L12 ZrIr3 (Pm-3m), monocrystalline with (111) top facet, current flow along [10-1], zero surface specularity by r2SCAN + a Boltzmann size-effect model (remark: not checked against measurements; its bulk resistivity comes from a calculation that missed its lab check) => 295 K resistivity of a 5 nm-thick film 17.7 μΩ·cm, 295 K resistivity of a 10 nm-thick film 13.6 μΩ·cm, 295 K resistivity of a 20 nm-thick film 11.4 μΩ·cm
a-SiO2 slab with 4.1 surface OH per nm², reaction O-H* + Ru(C6H6)(chd) → O-Ru(C6H6)(chd·H)* (Ru(C6H6)(chd) = (benzene)(1,3-cyclohexadiene)ruthenium) at a full inhibitor layer of acetic acid (bound by AcOH + OH* → C2H3O2* + H2O; 3.4 per nm²), less one molecule per cell,, cell footprint 1.45 nm², gas pressure set to 10 Pa by transition-state theory on rev-vdW-DF2//r2SCAN+rVV10 (remark: not checked against measurements; a spectator ligand has slipped on or left its metal; an unconfirmed saddle; one patch of a glass that a learned potential made; the slab has a lower form; with estimated vibrations) => Arrhenius activation energy at 250 °C, relative to the adsorbed state 1.54 eV, log k (base 10, k in s⁻¹) for the surface reaction from the adsorbed state at 250 °C -2.3, log10 of the reverse rate constant in s⁻¹ at 250 °C 9.8, log10 of the site-normalised forward rate (s⁻¹) at 250 °C, reverse step neglected -10.7
LuZn12 intermetallic (I4/mmm), structure optimized with r2SCAN by r²SCAN => average Fermi velocity 11.2 ×10⁵ m/s
tantalum disilicide (P6_222), 1/3[11-20](0001) slip, d = 2.19 Å between the atomic planes on either side of the cut by r²SCAN => slip vector magnitude 4.776 Å
pristine (0001) facet of β-phase Si3N4, C atom (bonded to H and 2 C, and to Si of the surface; C-C 1.55 to 1.57 Å, C-surface Si 1.84 Å) of intact adsorbed aniline, adsorption density 0.67 nm⁻² by PBEsol ΔSCF on r2SCAN+rVV10 geometries (remark: not checked against measurements; the surface is metastable, as it has a lower form) => core-level C 1s binding-energy shift (relative to C bonded to H and 2 C in gaseous aniline, 1.39 and 1.39 Å from its heavy neighbours) 0.04 eV
InGaZnO4 (R3m) with Al on 6.25% of the Zn sites (7.7×10²⁰ cm⁻³), crystal with Ga and Zn in separate layers, periodic array of neutral dopants, at the undoped r2SCAN lattice, no spin-orbit coupling by LAK on r2SCAN geometries (remark: the same calculation in HSE06 missed its lab check) => c-axis electron conductivity mass of the pristine host under equivalent rigid-band n-type doping 0.400 m_e, in-plane (⊥ c) electron optical mass for the rigid-band host at equal carrier concentration 0.391 m_e
the gas-phase dissociative ionization e⁻ + BH2Et → BH2 + C2H5⁺ + 2 e⁻ by CCSD(T)//ωB97X-D3(BJ) (remark: not checked against measurements) => thermochemical reaction threshold ΔE(0 K) 12.42 eV
CH3CH2CHC_ads → CH3CHCHC_ads + H_ads on silicon-terminated Mo3Si(110) by rev-vdW-DF2 (remark: not checked against measurements) => reaction energy relative to isolated adsorbed species, without coadsorbate interactions 0.23 eV
amorphous InGaZnO4 with an areal OH density of 6.9 groups/nm², reaction O-H* + O-BCl2* → (O)2BCl* + HCl (later ligand exchange; following O-H* + BCl3 → O-BCl2* + HCl; the grafted B is bonded to one O and one OH of the surface), slab model with a 1.16 nm² lateral cell by HSE06-D3(BJ)//r2SCAN+rVV10 (remark: not checked against measurements; one patch of a glass that a learned potential made) => desorption energy of the gas-phase product 0.49 eV
the aqueous equilibrium [Y(H2O)8]³⁺ + SO4²⁻ ⇌ [Y(SO4)(H2O)7]⁺ + H2O, ligand, in any protonation state: sulfate by ωB97M-V/C-PCM//B3LYP-D4 with no outer waters (remark: the same calculation in ωB97M-V/SMD missed its lab check) => lg K for complex formation at 25 °C 20.7
N dangling bond bonded to three Ga in the SiO2/GaN(1-100) interfacial region, 0.8 Å into the GaN from interface 1, total charge 0, reaction: N• + H2 → N-H + H by r2SCAN+rVV10 (remark: one path at one site in one model; the products have a lower arrangement; not checked against measurements) => ΔE_FS vs. DB⁰ + H2(g) -0.32 eV
amorphous InGaO_x (In/Ga = 3/1), In atom (bonded to 5 O; 3.62 Å from the defect) at an O vacancy (charge +2; the missing O was bonded to 3 In; nearest metals In at 2.2 Å, In at 2.3 Å, In at 2.3 Å, In at 3.6 Å and In at 3.6 Å) by r²SCAN (remark: such values missed their lab check, which had only other elements; a learned potential made the glass) => QCC C_Q for In-115 183 MHz, asymmetry η_Q of the quadrupole coupling tensor 0.39
a-In-Ga-Zn-O (In:Ga:Zn = 10:1:1) containing an H_i defect, S1 (177-atom structural model) by r2SCAN + transition-state theory (remark: a learned potential made the glass; not checked against measurements) => proton diffusivity relative to that of the deuteron at 100 °C 2.6, proton diffusivity relative to that of the deuteron at 200 °C 2.1, proton diffusivity relative to that of the deuteron at 300 °C 1.8, proton diffusivity relative to that of the deuteron at 400 °C 1.7
monoclinic hafnia (P2_1/c), Ti_i, charge +3, spin 1/2, about C1 symmetry, nucleus: Hf with 7 O at 1.99 to 2.34 Å and 1 Ti at 2.57 Å, 2.57 Å from the atom with the most spin by r2SCAN on HSE06 geometries => ∫(ρ↑ − ρ↓) dV over the atom's Voronoi cell 0.074 electrons
the aqueous cleavage of the Si-N bond of Si(NHSiH3)F2-NHSiH3 (a cluster model of silicon nitride) by H3PO4, 3 further explicit waters, etchant at 1 mol/L, associative path by ωB97M-V/SMD//B3LYP-D4 (remark: this method missed its lab check; ωB97M-V's Si-N barriers are far below those from measured etch rates) => Δ‡G at 25 °C (greatest increase from the reactants or any preceding local minimum) 35.4 kJ/mol, log10 of the per-bond transition state theory rate in s⁻¹ at 25 °C in 1 M etchant 6.6, log_10 of the per-bond second-order Eyring rate constant (M⁻¹ s⁻¹) at 25 °C in the dilute limit 6.6
palladium silver phosphide (Pd5AgP) (P4/mmm), no grain boundaries, completely diffuse surface scattering, orientation average by r2SCAN+SOC + a Boltzmann size-effect model (remark: not checked against measurements; its bulk resistivity comes from a calculation that missed its lab check) => 295 K resistivity of a 5 nm-thick film 22.5 μΩ·cm, 295 K resistivity of a 10 nm-thick film 16.5 μΩ·cm, 295 K resistivity of a 20 nm-thick film 13.2 μΩ·cm, 295 K resistivity of a 50 nm-thick film 11.2 μΩ·cm
the gas-phase dissociation InHBr⁻ → InH + Br⁻ by ωB97M-V//ωB97X-D3(BJ) (remark: not checked against measurements) => dissociation energy at 0 K 1.15 eV
gas-phase dissociative electron attachment e⁻ + HfMe → Hf + CH3⁻ by PBE0-D3(BJ)//ωB97X-D3(BJ) (remark: not checked against measurements; an atom's spin-orbit lowering may be too small) => thermochemical reaction threshold ΔE(0 K) 3.03 eV
gas-phase NCC⁺ production via e⁻ + HC3N → NCC⁺ + CH + 2e⁻, parent molecule: cyanoacetylene by PBE0-D3(BJ)//ωB97X-D3(BJ) => thermochemical reaction threshold ΔE(0 K) 20.44 eV
TiCl4 adsorbed on 4H-SiC(0001) with monolayer OH termination of the top Si atoms, adsorbed without dissociation, 1.02/nm² by ωB97M-V//r2SCAN+rVV10 (remark: not checked against measurements; an idealized termination) => E_ads (negative for stable adsorption) -0.44 eV
a 4-atom Pt cluster on bare GaN(10-10), unreacted with the surface by r2SCAN+rVV10 (remark: this method missed its lab check) => energy of the heaped or upright form less the flat-lying form 0.16 eV
gas-phase reaction Al(Me-amd)I2 → AlI2 + Me-amd, Me-amd: N,N'-dimethylacetamidinate by a collision-limit estimate on r2SCAN-D4//PBE0-D3(BJ) with Lindemann falloff (remark: not checked against measurements) => log10 of the upper limit to the rate constant in s⁻¹ at 300 °C in 100 Pa of N2 -22.8
gaseous CH3CHNH, 10 Pa in a N2 background of 100 Pa by unimolecular rate theory on ωB97M(2)//PBE0-D3(BJ) (remark: the same calculation in ωB97M-V missed its lab check on main-group rates; faster routes may be missing) => log10 of an upper bound on the total one-step unimolecular decomposition rate in s⁻¹ at 100 °C -35.9, log10 of an upper bound on the total one-step unimolecular decomposition rate in s⁻¹ at 200 °C -24.8, log10 of an upper bound on the total one-step unimolecular decomposition rate in s⁻¹ at 300 °C -17.5, log10 of an upper bound on the total one-step unimolecular decomposition rate in s⁻¹ at 400 °C -12.4
phosphorus–oxygen bond rupture in a cluster model of P2O5–SiO2 glass, PO(OH)2-OSi(OH)3, through acid hydrolysis with the H3O⁺ ion in aqueous media, microsolvated by 3 extra waters, 1 mol/L etchant, associative route by B3LYP-D4/C-PCM (remark: this method missed its lab check; probably too high, as the hydronium must stay beside the bond) => ΔG at 25 °C from the lower to the upper of the two points defining the ωB97M-V barrier 126.4 kJ/mol